Computed values

crystal & case & method & remark & result \\
\hline
amorphous SiO2 on the (-201) surface of β-Ga2O3 & Ga atom (bonded to 1 H at 1.60 Å and 3 O at 1.81 to 1.88 Å; bonded to the added H; 0.6 Å into the β-Ga2O3 from the interface) at interstitial H (charge -1; 1.1 Å into the β-Ga2O3 from the interface) in a stack & HSE06 ΔSCF & atoms' shifts narrowly missed their lab check; one small model of the interface; includes a wider rearrangement of the stack; a lower structure may be missing & Ga 2p core-level shift relative to the same atom in the defect-free structure -0.99 eV \\
a-In–Ga–Zn–O with cation ratio In:Ga:Zn = 2:1:1 & Ga atom (neighbours O at 1.79, 1.86, 1.87 and 1.92 Å; nearest metal In at 3.02 Å; 3.35 Å from the defect) at interstitial H (charge +1; as a hydroxyl; nearest metals Ga at 2.4 Å, Ga at 2.6 Å, Ga at 2.8 Å, In at 3.1 Å and Zn at 3.1 Å) & LAK ΔSCF on r2SCAN geometries & not checked against measurements; a learned potential made the glass; without the cell's charged background, about 0.2 eV higher per unit of positive charge & Ga 2p core-level binding energy shift relative to the Ga average in the defect-free film 0.10 eV \\
a-In–Ga–Zn–O with cation ratio In:Ga:Zn = 1:4:1 & metal with a share of the trapped electrons at an O vacancy (charge 0) & HSE06 ΔSCF on r2SCAN geometries & not checked against measurements; a learned potential made the glass; some sites include a lasting rearrangement of the glass & average Ga 2p binding energy shift for 44 sites occupied by Ga, with respect to the Ga average in the defect-free film -0.39 eV; lowest Ga 2p chemical shift from the mean gallium binding energy in the defect-free film (44 sites where the atom is gallium) -0.99 eV; Ga 2p binding energy minus its mean over Ga atoms in the defect-free film, highest of 44 sites where the atom in question is Ga 0.15 eV; 1σ spread of the Ga 2p core-level binding-energy shift over 44 sites where that atom is Ga 0.28 eV; site-averaged Ga 2p CLS in 3-fold oxygen coordination (34 sites, site BE minus mean Ga BE in the defect-free film) -0.36 eV; site-averaged Ga 2p CLS in 4-fold oxygen coordination (10 sites, site BE minus mean Ga BE in the defect-free film) -0.49 eV \\
InGaZnO4 in a low-density amorphous state at 5.53 g/cm³ & Ga atom (neighbours O at 1.85, 1.87, 1.91, 1.97 and 2.10 Å; nearest metal Zn at 2.71 Å; 2.73 Å from the defect) at interstitial H (charge +1; as a hydroxyl; nearest metals Zn at 2.4 Å, Ga at 2.7 Å, Zn at 2.8 Å, Ga at 2.8 Å and Zn at 2.9 Å) & HSE06 ΔSCF on r2SCAN geometries & not checked against measurements; a learned potential made the glass; without the cell's charged background, about 0.2 eV higher per unit of positive charge & Ga 2p core-level binding energy shift relative to the Ga average in the defect-free film 0.12 eV \\
a-In–Ga–Zn–O with cation ratio In:Ga:Zn = 3:1:1 & Ga atom (neighbours O at 1.86, 1.88, 1.95, 1.97 and 2.12 Å; nearest metal In at 2.97 Å; 2.2 Å from the defect) at an O vacancy (charge +2; the missing O was bonded to 1 In and 2 Ga; nearest metals Ga at 2.1 Å, Ga at 2.2 Å, In at 2.8 Å, In at 3.4 Å and In at 3.5 Å) & r2SCAN ΔSCF & not checked against measurements; a learned potential made the glass; without the cell's charged background, about 0.2 eV higher per unit of positive charge & Ga 2p core-level binding energy shift relative to the Ga average in the defect-free film 0.09 eV \\
amorphous gallium-zinc oxide (1:5 Ga:Zn) & Ga atom (with a share of the trapped electrons; neighbours O at 1.89, 1.92 and 1.94 Å; nearest metal Zn at 2.46 Å; 1.58 Å from the defect) at an O vacancy holding one H (charge -1; as H on metal; the missing O was bonded to 1 Ga and 3 Zn; nearest metals Ga at 1.6 Å, Zn at 1.7 Å, Zn at 2.1 Å, Zn at 2.2 Å and Zn at 3.0 Å) & LAK ΔSCF on r2SCAN geometries & not checked against measurements; a learned potential made the glass; it may ionize in a larger cell; metals trap two of the electrons, and in HSE06 such forms are almost never as stable as charge +1; without the cell's charged background, about 0.2 eV higher per unit of positive charge & Ga 2p core-level binding energy shift relative to the Ga average in the defect-free film -0.81 eV \\
3C-GaP & (Te(P) + Zn(Ga)) complex, charge 0, atom: Ga with 3 P at 2.34 Å and 1 Te at 2.61 Å, 2.6 Å from the defect & PBEsol ΔSCF on r2SCAN geometries & such values missed their lab check, which had only other elements; one k-point can split like atoms by about 0.3 eV & Ga 2p core-level shift relative to the perfect crystal 0.19 eV \\
amorphous gallium-zinc oxide (5:1 Ga:Zn) & Ga atom (neighbours O at 1.87, 1.92, 1.96 and 1.97 Å; H at 1.69 Å; nearest metal Zn at 2.77 Å; 1.69 Å from the defect) at an O vacancy holding two H (charge 0; as two H on metals; the missing O was bonded to 3 Ga; nearest metals Ga at 1.8 Å, Ga at 2.1 Å, Ga at 2.2 Å, Ga at 3.1 Å and Zn at 3.4 Å) & r2SCAN ΔSCF & not checked against measurements; a learned potential made the glass & Ga 2p core-level binding energy shift relative to the Ga average in the defect-free film -0.07 eV \\
amorphous In-Ga-Zn oxide (In:Ga:Zn = 1:3:2) & Ga atom (neighbours O at 1.80, 1.81, 1.85 and 1.91 Å; nearest metal Ga at 2.85 Å; 2.44 Å from the defect) at interstitial H (charge +1; as a hydroxyl; nearest metals Ga at 2.4 Å, Ga at 2.5 Å, Ga at 2.5 Å, Zn at 2.6 Å and In at 3.1 Å) & HSE06 ΔSCF on r2SCAN geometries & not checked against measurements; a learned potential made the glass; without the cell's charged background, about 0.2 eV higher per unit of positive charge & Ga 2p core-level binding energy shift relative to the Ga average in the defect-free film 0.35 eV \\
amorphous indium-gallium oxide (1:2 In:Ga) & Ga atom (neighbours O at 1.86, 1.92, 2.11 and 2.25 Å; H at 1.53 Å; nearest metal Ga at 2.85 Å; 1.53 Å from the defect) at an O vacancy holding two H (charge 0; as two H on metals; the missing O was bonded to 2 In and 1 Ga; nearest metals Ga at 1.9 Å, Ga at 2.7 Å, In at 2.9 Å, Ga at 3.2 Å and In at 3.3 Å) & HSE06 ΔSCF on r2SCAN geometries & not checked against measurements; a learned potential made the glass & Ga 2p core-level binding energy shift relative to the Ga average in the defect-free film -0.06 eV \\
amorphous indium-gallium oxide (1:5 In:Ga) & Ga atom (neighbours O at 1.79, 1.83 and 1.87 Å; H at 1.64 Å; nearest metal Ga at 3.04 Å; 1.64 Å from the defect) at an O vacancy holding one H (charge +1; as H on metal; the missing O was bonded to 1 In and 2 Ga; nearest metals Ga at 1.7 Å, Ga at 1.8 Å, In at 2.6 Å, Ga at 3.3 Å and In at 3.7 Å) & r2SCAN ΔSCF & not checked against measurements; a learned potential made the glass; without the cell's charged background, about 0.2 eV higher per unit of positive charge & Ga 2p core-level binding energy shift relative to the Ga average in the defect-free film 0.08 eV \\
pseudomorphic Al0.25Ga0.75N on GaN(0001) & Ga atom (bonded to 3 N at 1.90 Å; 2.1 Å from the defect's centre; 0.9 Å into the GaN from the interface at the Ga face (0001) of GaN) at an N vacancy with added H (charge +2; 1.4 Å into the GaN from the interface at the Ga face (0001) of GaN) in a stack & PBEsol ΔSCF on HSE06 geometries & atoms' shifts narrowly missed their lab check; one small model of the interface; the alloy is an ordered stand-in; the passivant doesn't stay bonded at the defect & Ga 2p core-level shift relative to the same atom in the defect-free structure 1.21 eV; Ga 2p initial-state shift referenced to the same atom without the defect 1.41 eV; final-state term of ΔEB(Ga 2p) relative to the same atom in the defect-free model -0.20 eV \\
a-Al2O3/a-In3GaZn2O8 stack & Ga atom (bonded to 4 O at 1.86 to 1.89 Å; 2.9 Å from the defect's centre; 1.2 Å into the amorphous In3GaZn2O8 from the interface) at an O vacancy (charge +2; 1.1 Å into the amorphous In3GaZn2O8 from the interface) in a stack & PBEsol ΔSCF on HSE06 geometries & atoms' shifts narrowly missed their lab check; one small model of the interface; includes a wider rearrangement of the stack & Ga 2p core-level shift relative to the same atom in the defect-free structure 0.56 eV; Ga 2p initial-state shift referenced to the same atom without the defect 0.56 eV; final-state term of ΔEB(Ga 2p) relative to the same atom in the defect-free model 0.00 eV \\
wurtzite GaN & (Sc(Ga) + V(N)) complex, charge +1, atom: Ga with 3 N at 1.92 to 1.95 Å, 2.0 Å from the defect & HSE06 ΔSCF on r2SCAN geometries & such values missed their lab check, which had only other elements & Ga 2p core-level shift relative to the perfect crystal 0.66 eV \\
Al2O3 on GaN(0001) & Ga atom (bonded to 2 O at 1.87 to 2.07 Å and 2 N at 1.96 to 1.97 Å; 2.6 Å from the defect's centre; 0.5 Å into the GaN from the interface at the Ga face (0001) of GaN) at an N vacancy with added 2 F (charge +1; 1.1 Å into the GaN from the interface at the Ga face (0001) of GaN) in a stack & HSE06 ΔSCF & atoms' shifts narrowly missed their lab check; one small model of the interface; the glass has partly ordered; includes a wider rearrangement of the stack & Ga 2p binding energy minus its average over interior sites of the GaN without the defect 1.24 eV \\
a-HfO2/a-InGaZn4O7 stack & Ga atom (bonded to 3 O at 1.86 to 1.89 Å and 1 N at 1.93 Å; bonded to the added N; 0.4 Å into the amorphous InGaZn4O7 from the interface) at an O vacancy with added N (charge +1; 0.2 Å into the amorphous HfO2 from the interface) in a stack & PBEsol ΔSCF on HSE06 geometries & atoms' shifts narrowly missed their lab check; one small model of the interface & Ga 2p core-level shift relative to the same atom in the defect-free structure -0.04 eV; Ga 2p initial-state shift referenced to the same atom without the defect 0.16 eV; final-state term of ΔEB(Ga 2p) relative to the same atom in the defect-free model -0.20 eV \\
amorphous gallium-zinc oxide (1:1 Ga:Zn) & Ga atom (neighbours O at 1.83, 1.87, 1.88 and 2.03 Å; nearest metal Zn at 2.89 Å; 2.4 Å from the defect) at interstitial H (charge +1; as a hydroxyl; nearest metals Ga at 2.4 Å, Ga at 2.4 Å, Zn at 2.5 Å, Zn at 2.6 Å and Zn at 2.9 Å) & r2SCAN ΔSCF & not checked against measurements; a learned potential made the glass; without the cell's charged background, about 0.2 eV higher per unit of positive charge & Ga 2p core-level binding energy shift relative to the Ga average in the defect-free film 0.62 eV \\
amorphous gallium-zinc oxide (2:1 Ga:Zn) & Ga atom (neighbours O at 1.85, 1.86, 1.90 and 1.92 Å; nearest metal Ga at 2.87 Å; 1.82 Å from the defect) at an O vacancy (charge +2; the missing O was bonded to 2 Ga and 1 Zn; nearest metals Ga at 1.8 Å, Zn at 2.3 Å, Ga at 2.4 Å, Ga at 3.1 Å and Ga at 3.1 Å) & LAK ΔSCF on r2SCAN geometries & not checked against measurements; a learned potential made the glass; without the cell's charged background, about 0.2 eV higher per unit of positive charge & Ga 2p core-level binding energy shift relative to the Ga average in the defect-free film 0.92 eV \\
amorphous gallium-zinc oxide (1:2 Ga:Zn) & Ga atom (with a share of the trapped electrons; neighbours O at 1.90, 1.91 and 1.93 Å; nearest metal Zn at 2.60 Å; 5.35 Å from the defect) at interstitial H (charge -1; as a hydroxyl; nearest metals Zn at 2.5 Å, Zn at 2.6 Å, Ga at 2.7 Å, Zn at 2.7 Å and Ga at 2.7 Å) & LAK ΔSCF on r2SCAN geometries & not checked against measurements; a learned potential made the glass; metals trap two of the electrons, and in HSE06 such forms are almost never as stable as charge +1; includes a lasting rearrangement of the glass; without the cell's charged background, about 0.2 eV higher per unit of positive charge & Ga 2p core-level binding energy shift relative to the Ga average in the defect-free film -0.50 eV \\
a-In–Ga–Zn–O with cation ratio In:Ga:Zn = 2:3:1 & Ga atom (with a share of the trapped electrons; neighbours O at 1.86, 1.92, 2.01 and 2.35 Å; nearest metal In at 2.76 Å; 3.54 Å from the defect) at an O vacancy holding one H (charge -1; as H on metal; the missing O was bonded to 2 In, 1 Ga and 1 Zn; nearest metals In at 2.1 Å, Zn at 2.1 Å, Ga at 2.3 Å, In at 2.9 Å and Ga at 3.4 Å) & HSE06 ΔSCF on r2SCAN geometries & not checked against measurements; a learned potential made the glass; it may ionize in a larger cell; metals trap two of the electrons, and in HSE06 such forms are almost never as stable as charge +1; without the cell's charged background, about 0.2 eV higher per unit of positive charge & Ga 2p core-level binding energy shift relative to the Ga average in the defect-free film -0.51 eV \\
a-In–Ga–Zn–O with cation ratio In:Ga:Zn = 1:2:1 & Ga atom (neighbours O at 1.81, 1.86, 1.88 and 1.98 Å; nearest metal Ga at 2.78 Å; 2.11 Å from the defect) at an O vacancy (charge +2; the missing O was bonded to 1 In and 2 Ga; nearest metals Ga at 2.1 Å, Ga at 2.3 Å, In at 3.2 Å, In at 3.4 Å and Ga at 3.5 Å) & HSE06 ΔSCF on r2SCAN geometries & not checked against measurements; a learned potential made the glass; the structure isn't a minimum in HSE06; includes a lasting rearrangement of the glass; without the cell's charged background, about 0.2 eV higher per unit of positive charge & Ga 2p core-level binding energy shift relative to the Ga average in the defect-free film 0.56 eV \\
amorphous In-Ga-Zn oxide (In:Ga:Zn = 2:1:2) & Ga atom (neighbours O at 1.83, 1.94 and 1.95 Å; H at 1.55 Å; nearest metal Ga at 3.09 Å; 1.55 Å from the defect) at interstitial H (charge -1; as H on metal; nearest metals Ga at 1.6 Å, Ga at 1.9 Å, Zn at 3.1 Å, In at 3.1 Å and Ga at 3.4 Å) & r2SCAN ΔSCF & not checked against measurements; a learned potential made the glass; usually not the lowest form at this charge; includes a lasting rearrangement of the glass; without the cell's charged background, about 0.2 eV higher per unit of positive charge & Ga 2p core-level binding energy shift relative to the Ga average in the defect-free film 0.10 eV \\
amorphous In-Ga-Zn oxide (In:Ga:Zn = 1:1:2) & Ga atom (with a share of the trapped electrons; neighbours O at 1.86, 1.94 and 2.00 Å; nearest metal Zn at 2.47 Å; 1.85 Å from the defect) at an O vacancy (charge 0; the missing O was bonded to 2 Ga and 1 Zn; nearest metals Zn at 1.5 Å, Ga at 1.8 Å, Ga at 2.1 Å, Zn at 3.1 Å and Zn at 3.3 Å) & LAK ΔSCF on r2SCAN geometries & not checked against measurements; a learned potential made the glass; includes a lasting rearrangement of the glass & Ga 2p core-level binding energy shift relative to the Ga average in the defect-free film -0.55 eV \\
a-In–Ga–Zn–O with cation ratio In:Ga:Zn = 3:2:1 & Ga atom (neighbours O at 1.79, 1.83 and 1.90 Å; H at 1.68 Å; nearest metal Ga at 2.89 Å; 1.68 Å from the defect) at an O vacancy holding one H (charge +1; as H on metal; the missing O was bonded to 2 In and 2 Ga; nearest metals Ga at 1.8 Å, Ga at 2.1 Å, In at 2.5 Å, In at 2.6 Å and In at 3.6 Å) & HSE06 ΔSCF on r2SCAN geometries & not checked against measurements; a learned potential made the glass; without the cell's charged background, about 0.2 eV higher per unit of positive charge & Ga 2p core-level binding energy shift relative to the Ga average in the defect-free film 0.42 eV \\
amorphous indium-gallium oxide (2:1 In:Ga) & Ga atom (with a share of the trapped electrons; neighbours O at 1.90, 1.91 and 1.92 Å; nearest metal Ga at 2.55 Å; 1.57 Å from the defect) at an O vacancy (charge 0; the missing O was bonded to 2 In and 2 Ga; nearest metals Ga at 1.6 Å, Ga at 1.7 Å, In at 2.6 Å, In at 2.8 Å and Ga at 3.4 Å) & HSE06 ΔSCF on r2SCAN geometries & not checked against measurements; a learned potential made the glass; includes a lasting rearrangement of the glass & Ga 2p core-level binding energy shift relative to the Ga average in the defect-free film 0.08 eV \\
Ga2O3 in the amorphous state & Ga atom (neighbours O at 1.82, 1.85, 1.96 and 1.97 Å; nearest metal Ga at 3.14 Å; 3.32 Å from the defect) at an O vacancy (charge +2; the missing O was bonded to 3 Ga; nearest metals Ga at 1.6 Å, Ga at 2.5 Å, Ga at 2.7 Å, Ga at 3.2 Å and Ga at 3.3 Å) & HSE06 ΔSCF on r2SCAN geometries & not checked against measurements; a learned potential made the glass; without the cell's charged background, about 0.2 eV higher per unit of positive charge & Ga 2p core-level binding energy shift relative to the Ga average in the defect-free film 0.66 eV \\